DFT results

[WC] LaTlS2 (R-3m, No. 166): electron effective mass = 0.92 m_e
[rVV10] C8H6S2 (P21/c, No. 14), +1.5% uniaxial strain along [001]: electron effective mass = 2.68 m_e
[PBEsol+U] Ba5SrTi4O14 (Amm2), at 1.5 GPa: electron effective mass = 0.67 m_e
[DFT-r2SCAN] lutetium tantalate (LuTaO4) (I41/amd, No. 141): electron effective mass = 0.57 m_e
[DFT-HSE06] Be2SSe (I-42d, No. 122), -2% biaxial strain in the (100) plane (remark: doubtful): electron effective mass = 0.34 m_e
[DFT-r2SCAN] Ca2SiS4 (P21/m): electron effective mass = 0.64 m_e
[DFT-r2SCAN] Tl2PdF3Br (Amm2, No. 38), +2.25% shear strain between [001] and [100]: electron effective mass = 0.94 m_e
[r²SCAN+D3(BJ)-ATM] C2N2O6Se2 (C2/c, No. 15), on the lattice of C2N2O6S2: electron effective mass = 0.85 m_e
[DFT-PBEsol] Ta4Ru2NiPdSn4 (I-4): electron effective mass = 0.63 m_e
[DFT-r2SCAN] SnAsO4F (C2/m, No. 12): electron effective mass = 0.42 m_e
[DFT-r2SCAN] Ba3SrNb2O9 (P-3m1), +2.4% uniaxial strain along [11-20], other dimensions held (remark: doubtful: the result may have an error that comes from the set-up or the analysis): electron effective mass = 0.94 m_e
[r²SCAN+rVV10] CsLaSn2O6 (P4/mmm), -1.5% uniaxial strain along [001]: electron effective mass = 0.21 m_e